RbAlH2 in Pnma, No. 62 by DD-RSH-CAM with spin-orbit coupling => computed DD-RSH-CAM minimum direct gap minus fundamental gap 0.00 eV
Tl2HfCl6 in Fm-3m by DD-RSH-CAM with spin-orbit coupling => computed DD-RSH-CAM minimum direct gap minus fundamental gap 0.00 eV
Rb2Sn2O3 in R-3m, No. 166 by DD-RSH-CAM with spin-orbit coupling => computed DD-RSH-CAM minimum direct gap minus fundamental gap 0.00 eV
Zn5Te3S2 in I-4m2, No. 119 by DD-RSH-CAM with spin-orbit coupling => computed DD-RSH-CAM minimum direct gap minus fundamental gap 0.00 eV
SrY2Se4 in C2/m, No. 12 by DD-RSH-CAM with spin-orbit coupling => computed DD-RSH-CAM minimum direct gap minus fundamental gap 0.21 eV
K2MgSbI in P4/nmm by DD-RSH-CAM with spin-orbit coupling => computed DD-RSH-CAM minimum direct gap minus fundamental gap 0.00 eV
Na4TeO5 in I4, No. 79 by DD-RSH-CAM with spin-orbit coupling => computed DD-RSH-CAM minimum direct gap minus fundamental gap 0.29 eV
Na2In2GeSe6 in Cc, No. 9 by DD-RSH-CAM with spin-orbit coupling => computed DD-RSH-CAM minimum direct gap minus fundamental gap 0.00 eV